Simulation summary

Compound & Space group & Method & Result \\
\hline
GaZr3Te3 & P2_1/m & DFT (r2SCAN) & volume 26 Å³ per atom \\
SrCdGa3 (110) & I-4m2 & DFT (r2SCAN) & work function 3.7 eV \\